Compound & Space group & System & Theory & Remark & Result \\
\hline
Ba₂CdH₆ & I4/mmm & neutral cadmium on the barium site, 36-atom cell & r2SCAN50 & - & calculated widest gap near the Fermi level 4.511 eV; calculated gap between filled and empty levels 4.511 eV \\
BaPtSi₃(100) surface & I4mm & 4.4 Å film & GAM & - & density of states within about 0.2 eV of the Fermi level 0.562 states/eV per atom \\
TiCrN & P4/nmm & (100) surface, 4.4 Å film & PBEsol & doubtful & work function 3.70 eV \\
LaIrPtSi2 & P4/nmm & (100) surface, 6.3 Å film & HSE06 & - & calculated band gap 0.00 eV \\
Mg2Si3O8 & C2/m & - & SevenNet-l3i5 (machine-learned potential) & - & shear modulus (Hill average) 80.26 GPa; Young's modulus (Hill average) 208.0 GPa; Poisson's ratio (Hill average) 0.296; longitudinal speed of sound in a polycrystal 8.773 km/s; transverse speed of sound in a polycrystal 4.722 km/s; elastic Debye temperature 747.5 K \\
Mo₄Ti(101̄1) surface & R3̄m & 11.0 Å film & MGGAC & - & density of states within about 0.2 eV of the Fermi level 0.755 states/eV per atom \\
AgCu2PS4 & Pmn21 & C substituting for P, 25% C & HSE06 & - & calculated gap between filled and empty levels 0.000 eV \\
4H-zinc(II) sulfide & - & tellurium on the sulfur site (site 1 of 2), 1 in 16 & PBEsol & - & substitution energy 1.40 eV \\